| Crystal | Space group | Method | Formation energy [eV/atom] |
|---|---|---|---|
| Si3Ge2Sn | I-4m2 | HSE06 hybrid DFT | 0.07 |